{"compound": "amorphous SiO2 with 4.1 Si-CH3 per nm²", "system": "one impact of a neutral 35 eV Ar atom, incident along the normal, aimed at a point 0.1 Å from the middle of the widest gap between the top atoms, on a line that passes 1.83 Å from O 1.7 Å below the top and 1.53 Å from O 2.5 Å below the top, slab at 0 K, at the moment of the greatest force on the projectile", "method": "r2SCAN molecular dynamics", "remark": "the total energy wasn't well conserved; one trajectory, not a mean; a learned potential made the glass", "kinetic energy of the projectile [eV]": 11.67}
{"compound": "dimerized Si(100) (2×1) with a single Br chemisorbed on every dimer atom", "system": "one impact of a neutral 25 eV Br atom, normal incidence, b(Br) = 0.93 Å and b(Si) = 0.70 Å, with Br 2.1 Å above the top and Si at it, Ts = 0 K, depth counted from the highest atom of the host, positive below", "method": "r2SCAN molecular dynamics", "remark": "one trajectory, not a mean", "kinetic energy of the projectile (at 45.9 fs) [eV]": 9.51, "kinetic energy of the projectile (at 58.8 fs) [eV]": 9.44, "kinetic energy of the projectile (at 124.1 fs) [eV]": 1.82, "kinetic energy of the projectile (at 268.8 fs) [eV]": 2.30, "kinetic energy of the projectile (at 367.8 fs) [eV]": 0.99, "kinetic energy of the projectile (at 535.8 fs) [eV]": 0.80}
{"compound": "rearranged form of amorphous Si3N4 with NH2 and NH", "system": "one impact of a neutral 25 eV H atom, incident along the normal, aimed at a point 0.1 Å from the highest Si atom, on a line that passes 0.60 Å from H 0.7 Å above the top and 0.66 Å from N at the top, slab at 0 K, depths below the host's highest atom, negative above it", "method": "r2SCAN molecular dynamics", "remark": "one trajectory, not a mean; a learned potential made the glass", "kinetic energy of the projectile (at 5.9 fs) [eV]": 17.99, "kinetic energy of the projectile (at 7 fs) [eV]": 14.92, "kinetic energy of the projectile (at 11.2 fs) [eV]": 20.22, "kinetic energy of the projectile (at 15.5 fs) [eV]": 5.86, "kinetic energy of the projectile (at 15.7 fs) [eV]": 3.79, "kinetic energy of the projectile (at 18.1 fs) [eV]": 19.63}
{"compound": "bare Si0.5Ge0.5(100), with buckled dimers (p(2×2))", "system": "one impact of a neutral 50 eV Ar atom, incident along the normal, on a line that passes 0.68 Å from Ge 4.4 Å below the top and 1.25 Å from Si 5.8 Å below the top, slab at 0 K, depths below the host's highest atom, negative above it", "method": "r2SCAN molecular dynamics", "remark": "one trajectory, not a mean", "kinetic energy of the projectile (at 26.4 fs) [eV]": 43.37, "kinetic energy of the projectile (at 31 fs) [eV]": 38.71, "kinetic energy of the projectile (at 38.5 fs) [eV]": 7.21, "kinetic energy of the projectile (at 75.8 fs) [eV]": 2.25, "kinetic energy of the projectile (at 206.8 fs) [eV]": 1.81, "kinetic energy of the projectile (at 332.8 fs) [eV]": 1.10}
{"compound": "hydroxylated monoclinic HfO2(-111), with 2.3 terminal OH and 2.3 bridging OH per nm², after adding 3.1 HF per nm²", "system": "one impact of a neutral 25 eV Ar atom, normal incidence at 0 K, aimed 0.1 Å off the highest Hf, the path missing an F 0.3 Å above the top by 0.69 Å and an Hf 1.6 Å below the top by 0.10 Å, z measured downward from the host's highest atom, negative above it", "method": "r2SCAN molecular dynamics", "remark": "the total energy wasn't well conserved; one trajectory, not a mean", "kinetic energy of the projectile (at 58.3 fs) [eV]": 2.66, "kinetic energy of the projectile (at 96.4 fs) [eV]": 1.64, "kinetic energy of the projectile (at 118.4 fs) [eV]": 1.74, "kinetic energy of the projectile (at 140.4 fs) [eV]": 1.78, "kinetic energy of the projectile (at 181.6 fs) [eV]": 1.79}